Computed values

Crystal & Space group & Case & Functional & Remark & Magnetic moment [μ_B/atom] & measured \\
\hline
orthorhombic Sn$_{2}$Mn$_{3}$ & Pnma, No. 62 & +3.6% shear, axes [100] and [010] & DFT-PBEsol & - & 1.31 & - \\
Co5Ge3 & Cmmm & -1.2% biaxial strain in the (010) plane & DFT-r2SCAN & - & 0.20 & - \\
rhombohedral C$_{6}$H$_{18}$Cr$_{2}$N$_{12}$ & R$\bar{3}$, No. 148 & under 1 GPa & DFT (LDA) & - & 0.16 & - \\
tetragonal MnMg$_{7}$O$_{8}$ & P4/mmm, No. 123 & uniaxial strain ∥ [110]: +1% & DFT-r2SCAN & - & 0.31 & - \\
hexagonal cerium fluorosulfide (CeSF) & P6$_{3}$/mmc, No. 194 & - & DFT (LDA) & - & 0.33 & - \\
monoclinic Pt$_{2}$CoFe$_{3}$ & C2/m, No. 12 & - & DFT-PBEsol & - & 1.72 & - \\
rhombohedral Pt$_{3}$Co$_{2}$ & R$\bar{3}$m, No. 166 & lattice fixed to that of Ir$_{2}$Pt$_{3}$ & DFT-r2SCAN & - & 0.97 & - \\
tetragonal Ga$_{2}$Cr$_{2}$Lu & I4/mmm, No. 139 & - & MS1 & - & 0.00 & - \\
tetragonal CuNpPO & P4/nmm, No. 129 & uniaxial strain ∥ [001]: +2.4% & DFT-PBEsol & - & 0.76 & - \\
tetragonal manganese telluride (MnTe) & I4/m, No. 87 & lattice fixed to that of NiTe & DFT-PBEsol & - & 1.21 & - \\
monoclinic Pt$_{8}$Co$_{2}$Mn & C2/m, No. 12 & - & vdW-DF-cx & - & 0.84 & - \\
orthorhombic Mn$_{2}$LaSiN & Cmcm, No. 63 & uniaxial strain ∥ [100]: -1.5% & DFT-r2SCAN & - & 0.00 & - \\
Cu2Ni2TeO6 & C2/m & - & SOGGA & - & 0.36 & - \\
cubic GaFeTi$_{2}$ & F$\bar{4}$3m, No. 216 & lattice fixed to that of Mn$_{2}$FeGa & DFT-PBEsol & doubtful & 0.00 & - \\
orthorhombic NiCo & Pnma, No. 62 & - & r2SCAN+rVV10 & - & 1.30 & Co0.5Ni0.5 (alloy, fcc, Fm-3m): saturation moment per atom = 1.173 μB (298 K) \\
trigonal Co$_{4}$Nb$_{2}$Si$_{3}$ & P$\bar{3}$m1, No. 164 & lattice fixed to that of Nb$_{2}$Co$_{4}$Al$_{3}$ & DFT-HSE06 & - & 0.67 & - \\